Simulation summary

r2SCAN+rVV10 with HSE06 band edges gives rhombohedral RbErO2(0001) on rhombohedral NaTmS2(10-14), fit 3 (remark: 4f levels left out) a VBO (RbErO2 relative to NaTmS2) of 2.26 eV and a CBO (RbErO2 relative to NaTmS2) of 4.18 eV.
r2SCAN+rVV10 with HSE06 band edges gives InSe(0001) (P63/mmc) on hexagonal SrIn2P2(0001) a VBO (InSe relative to SrIn2P2) of -0.870 eV and a CBO (InSe relative to SrIn2P2) of -0.751 eV.
r2SCAN+rVV10 with HSE06 band edges predicts that L12 NbIr3(111) on a trigonal HfS2(0001) substrate (remark: this method failed a lab check: a barrier's change between two metals on one substrate) has an n-type barrier height of 0.241 eV and a p-type barrier height of 1.61 eV.
r2SCAN+rVV10 with HSE06 band edges predicts that bcc Mo(110) on a monoclinic Bi2Se3O10(100) substrate (remark: this method failed a lab check: a barrier's change between two metals on one substrate) has an n-type barrier height of 1.40 eV and a p-type barrier height of 3.29 eV.
r2SCAN+rVV10 gives a film of tetragonal Nb3Si2(111) on cubic LaN(100) a minimum interfacial distance of 1.95 Å and a potential step due to the interface dipole of 1.89 eV.
r2SCAN+rVV10 gives a film of fcc Al(111) on 1T-PdTe2(0001) a separation work of 1.06 J/m2, a minimum interfacial distance of 2.72 Å and a Φ(Al) − Φ(PdTe2) of -0.797 eV.
r2SCAN+rVV10 predicts that a film of rhombohedral RbNdSe2(10-14) on cubic Si(110) has a separation work of 0.719 J/m2, a minimum interfacial distance of 2.36 Å and a potential step due to the interface dipole of -1.55 eV.
r2SCAN+rVV10 gives a film of trigonal Ti6O(10-10) on tetragonal CuAl2(101) a separation work of 3.61 J/m2, a minimum interfacial distance of 2.46 Å and a Φ(Ti6O) − Φ(CuAl2) of -1.44 eV.